DFT results

low-density amorphous InGaZnO4 (5.53 g/cm³), O atom (bonded to 1 In, 1 Ga and 1 Zn; 3.76 Å from the defect) at an O vacancy (charge +2; the missing O was bonded to 3 In and 1 Ga; nearest metals Ga at 2.1 Å, In at 2.4 Å, In at 2.4 Å, In at 2.6 Å and In at 3.1 Å) | LAK on r²SCAN geometries (remark: such values missed their lab check; a learned potential made the glass) | quadrupole coupling C_Q of ¹⁷O: 3.74 MHz